Simulation summary

With r2SCAN on HSE06 geometries, we obtain for the N_{O}–Hf_{Zr} complex in monoclinic zirconia (P2_1/c) (charge +2, spin 1/2, on the O site with 3 Zr at a mean 2.09 Å, about C1 symmetry, nucleus: Zr with 7 O at 2.07 to 2.31 Å, 3.15 Å from the atom with the most spin) a C_Q(⁹¹Zr) of -43.5 MHz and an integrated spin magnetization in the atom's Voronoi volume of 0.007 electrons.